Calculations on fluorine ingress at the (100) face of copper (F coverage 1.7 nm⁻², inward, lowest-energy surface site → lowest-energy site at 2.15–4.3 Å depth) with RPBE + harmonic transition-state theory on rescaled rev-vdW-DF2 geometries and vibrations (remark: not checked against measurements; has an imaginary mode, so a lower structure may lie near; a lower route may have been missed; the saddle leads to a state with a displaced host atom) yield a log10 k (k in s⁻¹) at 200 °C of -20.5, a log10 k (k in s⁻¹) at 300 °C of -14.8 and a log10 k (k in s⁻¹) at 400 °C of -10.7. Calculations on boron ingress at the (100) face of tungsten (B at 1.2 at./nm², from its strongest binding site on the surface to its strongest within 2.15 Å below it) with RPBE + harmonic transition-state theory on rescaled rev-vdW-DF2 geometries and vibrations (remark: not checked against measurements; the saddle leads to a state with a displaced host atom) yield a log10 k (k in s⁻¹) at 200 °C of -12.5, a log10 k (k in s⁻¹) at 300 °C of -8.0 and a log10 k (k in s⁻¹) at 400 °C of -4.8. Calculations on inward migration of H at the ZrSi2(021) surface with Si termination (axes c < a < b, 1.6 H atoms/nm², from its most stable site up to 2.58 Å deep to that 2.58 to 5.16 Å deep, no tunneling) with r²SCAN+rVV10 + harmonic transition-state theory on rescaled rev-vdW-DF2 geometries and vibrations (remark: not checked against measurements) yield a log10 k (k in s⁻¹) at 200 °C of 7.5, a log10 k (k in s⁻¹) at 300 °C of 8.5 and a log10 k (k in s⁻¹) at 400 °C of 9.2. With rev-vdW-DF2 + harmonic transition-state theory, we obtain for inward hopping of Cl at the Si termination of tetragonal WSi2(112) (Cl coverage 1.2 nm⁻², inward, lowest-energy surface site → lowest-energy site at 2.15–4.3 Å depth) (remark: not checked against measurements; rough, as the saddle is mainly a motion of other atoms; the saddle leads to a state with a displaced host atom) a log10 k (k in s⁻¹) at 200 °C of -89.9, a log10 k (k in s⁻¹) at 300 °C of -72.2 and a log10 k (k in s⁻¹) at 400 °C of -59.7. Calculations on the reaction Te-O + NH3 → Te-NH2 + H-O of one molecule with one Te-O bond in amorphous phase of TeO2 (one scissile bond of 1.95 Å selected for a low-lying transition state, with 4 O around the target Te and 2 Te around the leaving O, whose other bond is at 134° to it) with transition-state theory on r²SCAN+rVV10 (remark: not checked against measurements; a learned potential made the glass; may be several orders of magnitude too high; leaves out any barrier to the bond's final parting; no tunnelling or back reaction) yield a log10 of the reaction rate constant k in s⁻¹ at 25 °C, starting from the molecular precursor state beside the bond of 5.7 and a log10 per-bond rate (s⁻¹, equilibrated with 1 bar of gas, 25 °C) of -5.1. With RPBE + harmonic transition-state theory on rescaled rev-vdW-DF2 geometries and vibrations, we obtain for inward diffusion of F at the Ir(111) surface (the most weakly bound atom of an adsorbed layer of 10.3 F atoms/nm² (6 per cell), with the others left on the surface, from its most stable site on the surface to that 2.15 to 4.3 Å deep) (remark: not checked against measurements; rough, as the saddle is mainly a motion of other atoms; the saddle leads to a state with a displaced host atom) a log10 k (k in s⁻¹) at 200 °C of -53.0, a log10 k (k in s⁻¹) at 300 °C of -41.6 and a log10 k (k in s⁻¹) at 400 °C of -33.5. With transition-state theory on r²SCAN+rVV10, we obtain for the reaction Si-O + H2S → Si-SH + H-O of one molecule with one Si-O bond in methylated silica glass (SiCOH) with three Si atoms per methyl group (simulation cell Si30C10O55H30) (attack at the Si of one SiO4 unit, 1.6 Å bond taken as typical, leaving O shared by 2 Si with a bridging angle of 145°) (remark: not checked against measurements; the glass is a bond-switching model; may be several orders of magnitude too high; no tunnelling or back reaction) a log10 of the reaction rate constant k in s⁻¹ at 25 °C, starting from the molecular precursor state beside the bond of -35.4 and a log10 per-bond rate (s⁻¹, equilibrated with 1 bar of gas, 25 °C) of -37.7. Calculations on the inward H diffusion step at the Ti5Si3(0001) surface terminated by Si and Ti (deeper penetration, 0–2.15 Å → 2.15–4.3 Å, of the weakest-bound H from a 10.4 nm⁻² layer (5 per cell), most stable site to most stable site, other adatoms kept on the surface, no tunneling correction) with rev-vdW-DF2 + harmonic transition-state theory (remark: not checked against measurements) yield a log10 k (k in s⁻¹) at 200 °C of 9.0, a log10 k (k in s⁻¹) at 300 °C of 9.7 and a log10 k (k in s⁻¹) at 400 °C of 10.2. With BEEF-vdW + harmonic transition-state theory on rescaled rev-vdW-DF2 geometries and vibrations, we obtain for out-diffusion of hydrogen at the stepped (211) surface of rhodium (adsorbed H at 9.9 nm⁻² (7/cell), least-bound atom only, rest left on the surface, outward from its best site 2.15–4.3 Å into the slab to its best site in the top 2.15 Å, tunnelling omitted) (remark: not checked against measurements) a log10 k (k in s⁻¹) at 200 °C of 8.4, a log10 k (k in s⁻¹) at 300 °C of 9.2 and a log10 k (k in s⁻¹) at 400 °C of 9.7. With BEEF-vdW + harmonic transition-state theory on rescaled rev-vdW-DF2 geometries and vibrations, we obtain for inward migration of H at the Al3Ti(110) surface with Al termination (at 10.0 H nm⁻² (7 in the cell), for the most weakly bound adatom with the others left on the surface: lowest-energy surface site → lowest-energy site down to 2.15 Å, tunneling ignored) (remark: not checked against measurements) a log10 k (k in s⁻¹) at 200 °C of 7.6, a log10 k (k in s⁻¹) at 300 °C of 8.6 and a log10 k (k in s⁻¹) at 400 °C of 9.3. With rev-vdW-DF2 + harmonic transition-state theory, we obtain for the inward N diffusion step at the CoSi(100) surface terminated by Co and Si (N at 1.3 at./nm², from its strongest binding site on the surface to its strongest within 2.15 Å below it) (remark: not checked against measurements) a log10 k (k in s⁻¹) at 200 °C of -9.8, a log10 k (k in s⁻¹) at 300 °C of -5.9 and a log10 k (k in s⁻¹) at 400 °C of -3.1. With r²SCAN+rVV10 + harmonic transition-state theory on rescaled rev-vdW-DF2 geometries and vibrations, we obtain for the inward P diffusion step at the Al3Sc(111) surface terminated by Al and Sc (P at 1.1 at./nm², from its strongest binding site on the surface to its strongest within 2.15 Å below it) (remark: not checked against measurements; the saddle leads to a state with a displaced host atom) a log10 k (k in s⁻¹) at 200 °C of -7.7, a log10 k (k in s⁻¹) at 300 °C of -4.2 and a log10 k (k in s⁻¹) at 400 °C of -1.7. Calculations on outward N transport at the C49-TiSi2(021) surface terminated by Si (axes a < c < b, 1.2 N atoms/nm², from its most stable site up to 2.37 Å deep to that on the surface) with RPBE + harmonic transition-state theory on rescaled rev-vdW-DF2 geometries and vibrations (remark: not checked against measurements; the real surface would probably be partly covered by its own adatoms) yield a log10 k (k in s⁻¹) at 200 °C of 4.2, a log10 k (k in s⁻¹) at 300 °C of 5.7 and a log10 k (k in s⁻¹) at 400 °C of 6.8. Calculations on H diffusing outward at the Mo(111) surface (1.9 at./nm² of H, subsurface-to-surface migration between the most stable sites, starting depth up to 2.15 Å, not corrected for tunneling) with BEEF-vdW + harmonic transition-state theory on rescaled rev-vdW-DF2 geometries and vibrations (remark: the same calculation in rev-vdW-DF2 missed its lab check; run without spin, though it may be magnetic) yield a log10 k (k in s⁻¹) at 200 °C of 9.4, a log10 k (k in s⁻¹) at 300 °C of 10.1 and a log10 k (k in s⁻¹) at 400 °C of 10.6. Calculations on S diffusing outward at the Al-terminated γ-phase TiAl(110) surface (indices of the four-atom cell, 1.5 S atoms/nm², from its most stable site up to 2.15 Å deep to that on the surface) with BEEF-vdW + harmonic transition-state theory on rescaled rev-vdW-DF2 geometries and vibrations (remark: not checked against measurements; metastable, as a structure with a displaced host atom lies lower; the saddle leads to a state with a displaced host atom) yield a log10 k (k in s⁻¹) at 200 °C of 6.1, a log10 k (k in s⁻¹) at 300 °C of 7.3 and a log10 k (k in s⁻¹) at 400 °C of 8.2. With RPBE + harmonic transition-state theory on rescaled rev-vdW-DF2 geometries and vibrations, we obtain for inward diffusion of O at the Al/Co-terminated CoAl(110) surface (the most weakly bound atom of an adsorbed layer of 4.4 O atoms/nm² (3 per cell), with the others left on the surface, from its most stable site on the surface to that up to 2.15 Å deep) (remark: not checked against measurements; a lower route may have been missed; the saddle leads to a state with another adatom moved) a log10 k (k in s⁻¹) at 200 °C of -12.1, a log10 k (k in s⁻¹) at 300 °C of -7.7 and a log10 k (k in s⁻¹) at 400 °C of -4.6. Calculations on inward diffusion of H at the Ti(0001) surface (1.9 H atoms/nm², from its most stable site on the surface to that up to 2.15 Å deep, no tunneling) with RPBE + harmonic transition-state theory on rescaled rev-vdW-DF2 geometries and vibrations (remark: the same calculation in rev-vdW-DF2 missed its lab check; magnetic, but relaxed without spin) yield a log10 k (k in s⁻¹) at 200 °C of 2.2, a log10 k (k in s⁻¹) at 300 °C of 4.1 and a log10 k (k in s⁻¹) at 400 °C of 5.5. With RPBE + harmonic transition-state theory on rescaled rev-vdW-DF2 geometries and vibrations, we obtain for the inward P diffusion step at the CoSi2(110) surface terminated by Co and Si (P at 1.2 at./nm², from its strongest binding site on the surface to its strongest within 2.15 Å below it) (remark: not checked against measurements; the saddle leads to a state with a displaced host atom) a log10 k (k in s⁻¹) at 200 °C of -23.7, a log10 k (k in s⁻¹) at 300 °C of -17.3 and a log10 k (k in s⁻¹) at 400 °C of -12.9. With transition-state theory on r²SCAN+rVV10, we obtain for the reaction Si-O + NH3 → Si-NH2 + H-O of one molecule with one Si-O bond in amorphous Y2Si2O7 (at one 1.67 Å bond picked as typical, with the attacked Si bonded to 4 O, and the leaving O to 2 Si at an angle of 123° to the bond) (remark: not checked against measurements; a learned potential made the glass; other bonds change too; the search is unsure in glasses with a metal; includes the molecule's move from another atom, where it may react more easily; rough, as the saddle's unstable mode wasn't resolved; no tunnelling or back reaction) a log10 of the reaction rate constant k in s⁻¹ at 400 °C, starting from the molecular precursor state beside the bond of 8.8 and a log10 of the reaction rate constant k in s⁻¹ at 900 °C, starting from the molecular precursor state beside the bond of 10.6. With transition-state theory on r²SCAN+rVV10, we obtain for the reaction Si-H + H2S → Si-SH + H2 of one molecule with one Si-H bond in amorphous Si40C44H60 (SiC:H, [H] = 42 at.%) (scissile bond 1.5 Å, one site picked for a low-lying TS, Si reaction center bound to 1 H and 3 C, departing H bound to 1 Si) (remark: not checked against measurements; the glass is a bond-switching model; may be several orders of magnitude too high; no tunnelling or back reaction) a log10 of the reaction rate constant k in s⁻¹ at 25 °C, starting from the molecular precursor state beside the bond of -12.0 and a log10 per-bond rate (s⁻¹, equilibrated with 1 bar of gas, 25 °C) of -19.5. Calculations on bulkward diffusion of C at δ-Ni2Si(100) (Ni termination) (a, b, c labelled so that b < a < c, 1.9 C atoms per square nanometre, from the lowest-energy site no deeper than 2.15 Å to the lowest-energy site between 2.15 and 4.3 Å deep) with r²SCAN+rVV10 + harmonic transition-state theory on rescaled rev-vdW-DF2 geometries and vibrations (remark: not checked against measurements; the saddle leads to a state with a displaced host atom) yield a log10 k (k in s⁻¹) at 200 °C of -5.4, a log10 k (k in s⁻¹) at 300 °C of -2.3 and a log10 k (k in s⁻¹) at 400 °C of 0.0. With transition-state theory on r²SCAN+rVV10, we obtain for the reaction Ge-Se + HCl → Ge-Cl + H-Se of one molecule with one Ge-Se bond in amorphous phase of GeSe2 (one scissile bond of 2.5 Å selected for a low-lying transition state, with 3 Se around the target Ge and 2 Ge around the leaving Se, whose other bond is at 93° to it) (remark: not checked against measurements; a learned potential made the glass; may be several orders of magnitude too high; no tunnelling or back reaction) a log10 of the reaction rate constant k in s⁻¹ at 25 °C, starting from the molecular precursor state beside the bond of 0.8 and a log10 per-bond rate (s⁻¹, equilibrated with 1 bar of gas, 25 °C) of 0.6. With RPBE + harmonic transition-state theory on rescaled rev-vdW-DF2 geometries and vibrations, we obtain for outward diffusion of C at the Si/Ti-terminated TiSi(210) surface (axes b < c < a, 1.0 C atoms/nm², from its most stable site up to 2.15 Å deep to that on the surface) (remark: not checked against measurements; a host atom moved far off its site) a log10 k (k in s⁻¹) at 200 °C of 4.9, a log10 k (k in s⁻¹) at 300 °C of 6.2 and a log10 k (k in s⁻¹) at 400 °C of 7.2. Calculations on inward migration of H at the (111) surface of ferromagnetic Ni (at 10.5 H nm⁻² (5 in the cell), for the most weakly bound adatom with the others left on the surface: lowest-energy surface site → lowest-energy site down to 2.15 Å, tunneling ignored) with r²SCAN+rVV10 + harmonic transition-state theory on rescaled rev-vdW-DF2 geometries and vibrations (remark: not checked against measurements) yield a log10 k (k in s⁻¹) at 200 °C of 3.5, a log10 k (k in s⁻¹) at 300 °C of 5.2 and a log10 k (k in s⁻¹) at 400 °C of 6.4.